[BEEF-vdW] Sr₅Ga₂ (space group C2/c) (remark: doubtful: it includes the strain energy of another functional's geometry): formation energy = -0.2 eV per atom
[vdW-DF-cx] Pb3SnS4 (space group Pmn21), neutral Sn-on-Pb antisite (site 1 of 2), 32-atom cell, from the pure elements (remark: doubtful: it includes the strain energy of another functional's geometry): formation energy = 0.2 eV
[PET-OMat-S (machine-learned potential)] La8PdSn2 (space group C2/m): lowest optical phonon at the zone centre (negative if imaginary) = 24.51 cm⁻¹
[r2SCAN+rVV10] Ru₂CoAl₃ (space group P4/nmm), neutral Cᵢ defect, supercell size: 24 atoms: density of states within about 0.4 eV of the Fermi level = 0.349 states/eV per atom
[TASK] CaMgO4 (space group P21/c) (remark: doubtful): hole mass (harmonic mean over directions) = 2.104 m_e
[r²SCAN] La₂RuAgC (space group P4/mmm), Mg(Ag) defect, 1 out of 6: lattice constant a = 5.365 Å, lattice constant c = 3.909 Å, mean distance from the doped site to its 8 nearest neighbours = 3.374 Å, change in volume per atom = 0.511 %
[r²SCAN] TiTaAl2C4 (space group C2/m): lattice constant a = 10.03 Å, lattice constant b = 3.094 Å, lattice constant c = 5.352 Å, density = 6.721 g/cm³, mean distance to the nearest neighbour = 2.151 Å, β of the conventional cell = 100.2 °
[BLYP] ilmenite cadmium metastannate (space group R3̄), S(O) defect, 1 out of 24: calculated widest gap near the Fermi level = 0.786 eV, calculated gap between filled and empty levels = 0.786 eV; vs lab value: undoped CdSnO3 (ilmenite, R-3): band gap = 3.07 eV